1. interstitial H in a stack of monoclinic HfO2(010) between Mo(110) electrodes with 5.6 more O per nm², inside the monoclinic HfO₂ film, 4.1 Å off the outer plane of electrode atoms at interface no. 1, 9.4×10¹³ defects per square centimeter: r2SCAN (remark: one site in one model; the defect moves or rebonds away from this site; only one void was searched; not checked against measurements) formation energy at the Fermi energy of the electrode, using the H₂ molecule as the chemical potential reference 0.90 eV
2. thermal ALD of Mo3Si on Si-terminated Mo3Si(110) from MoO2Cl2, then SiH3CH3, doses: 10 Pa for 2 s then 100 Pa for 10 s, with 5 s purges: a mean-field microkinetic model on optB88-vdW//rev-vdW-DF2 (worse than guessing on published processes) (remark: this model missed its lab check; some by-products' volatility is assumed; saturation is unsure, as dense layers rebuild the surface; no growth of Mo3Si, with solid SiO2 favoured; that may be false, as this functional puts deposition too far uphill) net growth per cycle (GPC) of Mo at 300 °C 0.00 atoms/nm², net growth per cycle (GPC) of Si at 300 °C 0.00 atoms/nm²
3. amorphous Si3N4 with 4.3 NH2 and 4.3 NH per nm², N atom (bonded to 2 C and Sn; one of 3 alike) of intact adsorbed Sn(NMe2)4, coverage 0.86 per nm²: r2SCAN ΔSCF on r2SCAN+rVV10 geometries (remark: its lab check passed, but had no case like this; one small patch, and a learned potential made the glass; the surface is metastable, as it has a lower form; partly dissociated, with a bond stretched by over 18%; a bond of the surface opens) N 1s core-electron binding energy (CEBE) from the adsorbate-free substrate's vacuum level on a scale anchored to one measured line 402.44 eV, XPS chemical shift of N 1s from the substrate component 1.42 eV, N 1s initial-state shift vs. the substrate line 1.35 eV, relaxation contribution to the N 1s chemical shift with respect to the substrate peak 0.07 eV
4. bare TiN(100), reaction AlHMe2 → C2H6Al* + H* (by C-H scission, on the surface's metal atoms; AlHMe2 = hydridodimethylaluminium), 1.16 nm² cell, gas at 10 Pa: transition-state theory on rev-vdW-DF2//r2SCAN+rVV10 (remark: this method missed its lab check on sticking probabilities) Arrhenius Ea of the reaction from the adsorbed state at 250 °C 1.70 eV, lg(k/s⁻¹) for the reaction starting from the adsorbed state, 250 °C -3.9, log10 of the backward rate constant (s⁻¹) at 250 °C 7.4, log10 of the reactive sticking coefficient at 250 °C -2.7
5. aqueous [PtCl₄(OH)₂]²⁻ ion, S = 0 state in an octahedral environment: B3LYP-D4/C-PCM with no outer waters shortest Pt–Cl bond length 2.372 Å, length of the longest platinum–chlorine bond 2.383 Å, r(Pt-OH) 2.019 Å
6. an adlayer of atomic N on Si-terminated C49-TiSi2(021) (axes a < c < b), 1.36 nm² cell: RPBE//rev-vdW-DF2 (remark: not checked against measurements; the surface itself rearranges; lies above a mixture of thinner and denser layers in rev-vdW-DF2; may be far too high, as forms that rebuild the surface were set aside) ΔEf per adsorbate at 11.8 nm^-2 vs. N₂(g), mean -0.42 eV, ΔEf per adsorbate at 14.7 nm^-2 vs. N₂(g), mean -0.41 eV
7. sandwich of non-crystalline Al₂O₃ between TiN(001) slabs (oxygen content raised by 5.2 atoms per nm²), N atom (bonded to 5 Ti at 2.04 to 2.17 Å; 4.0 Å from the defect's centre; in the electrode's outer plane) at La on Al's site (3.6 Å into the amorphous Al2O3 from the electrode's outer plane) in a stack: LAK ΔSCF on r2SCAN geometries (remark: atoms' shifts narrowly missed their lab check; one small model of the interface; the stack has a lower, rebuilt form; includes a wider rearrangement of the stack; atoms move off their sites) Fermi-level-referenced N 1s binding energy (calibrated with one measured line) 396.22 eV, N 1s XPS peak shift on the binding-energy scale, measured from the mean position inside the defect-free electrode -1.02 eV
8. gas-phase reaction Ta(OtBu)5 → Ta(OH)(OtBu)4 + Me2C=CH2: ωB97M-V (remark: not checked against measurements) single-step barrier height in enthalpy at 298 K 199.8 kJ/mol, one-step free-energy barrier, ΔG‡, at T = 298 K and p = 1 bar 200 kJ/mol, one-step free-energy barrier, ΔG‡, at T = 500 K and p = 1 bar 200 kJ/mol, one-step free-energy barrier, ΔG‡, at T = 700 K and p = 1 bar 199 kJ/mol, Δ‡S (one step, 298 K, 1 bar) -1 J/(mol K)
9. magnesium–tantalum neutral-atom pair in isolation, lowest state found, E(AB) − E(A) − E(B): scalar-relativistic Hartree-Fock (remark: not checked against measurements) energy relative to the separated atoms at R = 0.25 Å 8335.9 eV, energy relative to the separated atoms at R = 0.3 Å 5293.1 eV, energy relative to the separated atoms at R = 0.35 Å 3518.8 eV, energy relative to the separated atoms at R = 0.4 Å 2441.4 eV, energy relative to the separated atoms at R = 0.45 Å 1745.9 eV, energy relative to the separated atoms at R = 0.5 Å 1269.4 eV
10. gas-phase reaction CH3CHCHN(CH3)CH3 → CH3N(CH3)CHCHCH2 + H: optB88-vdW//PBE0-D3(BJ) (remark: not checked against measurements) enthalpy of reaction at 298 K 336.8 kJ/mol
11. gaseous LaO(OH), name: hydroxooxolanthanum: ωB97M-V without VV10//ωB97X-D3(BJ) dipole moment 6.72 D
12. gaseous In(C2H5)3: ωB97M-V//r2SCAN+rVV10 (remark: only r2SCAN+rVV10 has a lab check's verdict) energy change on forming the dimer from two monomers, per dimer -0.53 eV
13. ZrHfO₄ (space group Pc), H in an interstitial position paired with a Si substitutional on Hf, ordered alloy, lowest-energy configuration for each charge state: DD-r2SCAN (remark: not checked against measurements) lowest principal value of the defect elastic dipole, q = +1, Fermi energy at the valence-band maximum (expansion positive) -13.2 eV, middle principal elastic dipole moment at charge +1, Fermi level at VBM (sign convention: positive expands the crystal) -4.3 eV, highest principal component of the elastic dipole tensor, P_max (charge state +1, Fermi level at the valence band maximum, positive for expansion of the host) 9.4 eV
14. reaction Ta(CH3)3Cl2(g) + H2(g) → Ta(s) + 3 CH3(g) + 2 HCl(g): CCSD(T) with measured sublimation enthalpies change in enthalpy on reaction, ΔH, at 298 K 5.84 eV
15. Si, substitutional Ag impurity, lowest-energy structure taken separately for each charge: HSE06 (remark: the spin is unsure) lowest principal value of the defect elastic dipole, q = -1, Fermi energy at the valence-band maximum (expansion positive) -6.7 eV, middle principal elastic dipole moment at charge -1, Fermi level at VBM (sign convention: positive expands the crystal) 6.6 eV, highest principal component of the elastic dipole tensor, P_max (charge state -1, Fermi level at the valence band maximum, positive for expansion of the host) 6.6 eV
16. Ta(NtBu)(NEt2)3 adsorbed on amorphous HfO2 with 6.7 OH per nm², coverage 0.42 × 10¹⁴ cm⁻², molecular state: r2SCAN+rVV10 (remark: one small patch, and a learned potential made the glass; at best metastable, as a reacted form is lower in r2SCAN+rVV10) shortest donor-H-to-acceptor distance in O-H···N hydrogen bonds from the surface 1.96 Å, largest change in Ta-N bond length on adsorption 0.053 Å, largest change in C-N bond length on adsorption 0.011 Å
17. acetylacetone (enol) adsorbed on bare bixbyite In2O3(111), coverage 0.56 × 10¹⁴ cm⁻², molecular state: RPBE-D3//r2SCAN+rVV10 (remark: at best metastable, as a reacted form is lower in r2SCAN+rVV10) energy of adsorption, negative when adsorption is favorable -0.91 eV
18. adsorbed Zn atom on Ni(111): rev-vdW-DF2 (remark: this method missed its lab check on binding energies) G_ads (harmonic), 10 Pa, 200 °C -0.56 eV, G_ads (harmonic), 10 Pa, 300 °C -0.36 eV, G_ads (harmonic), 10 Pa, 400 °C -0.16 eV
19. low-density amorphous form of SiO₂, reaction Si-O + HF → Si-F + H-O of one molecule with one Si-O bond, one representative site, d(Si–O) = 1.62 Å, ∠Si–O–Si = 125°, attacked Si bound to 4 O, leaving O to 2 Si: PBE0-D3(BJ) on r2SCAN+rVV10 geometries (remark: the same calculation in r2SCAN+rVV10 missed its lab check on reaction energies; the glass is a bond-switching model; the attacked bond doesn't fully break) energy of reaction from the separated gas molecule and glass, negative when energetically favored 0.72 eV
20. hafnium–iridium neutral-atom pair in isolation, lowest-lying state found, unrestricted orbitals: scalar-relativistic ωB97M-V (remark: unlike r2SCAN's) net unpaired electron count at an internuclear distance of 0.6 Å 3, net unpaired electron count at an internuclear distance of 0.9 Å 1
21. gas-phase dissociative ionization e⁻ + PtHMe3 → PtHMe2⁺ + CH3 + 2 e⁻: B2GP-PLYP-D3(BJ)//ωB97X-D3(BJ) (remark: not checked against measurements) thermodynamic threshold energy at 0 K 8.66 eV
22. a-InZnO (In:Zn = 1:5), O atom (neighbours Zn at 1.99 Å (which has 3 O), Zn at 2.03 Å (4 O), Zn at 2.06 Å (4 O), In at 2.24 Å (6 O); 2.49 Å from the defect) with the most spin in its sphere at interstitial H (charge 0; as H on metal; nearest metals Zn at 1.7 Å, Zn at 1.7 Å, In at 2.8 Å, Zn at 3.0 Å and In at 3.0 Å): LAK on r2SCAN geometries (remark: a learned potential made the glass; the structure isn't a minimum in HSE06; this form is never the stable one in HSE06) isotropic hyperfine interaction constant of the ¹⁷O nucleus -28.0 MHz, smallest-magnitude principal component of the oxygen-17 hyperfine interaction 0.0 MHz, ¹⁷O hyperfine principal value (intermediate in magnitude) 1.0 MHz, largest-magnitude principal value of the ¹⁷O hyperfine tensor -86.0 MHz
23. gas-phase reaction between Ga(CH₃)₃ and atomic Cl yielding Ga(CH₂)(CH₃)₂ and HCl by abstraction: ωB97X-D3(BJ) activation entropy at 298 K and 1 bar relative to the separated reactants on the doublet surface -122.5 J/(mol K), ZPVE term in the enthalpy barrier for the doublet channel with respect to infinitely separated reactants -13.9 kJ/mol
24. the gas-phase dissociative ionization e⁻ + AlCl(OH2) → AlCl + H2O⁺ + 2 e⁻: r2SCAN-D4//ωB97X-D3(BJ) (remark: not checked against measurements) thermodynamic threshold energy at 0 K 12.69 eV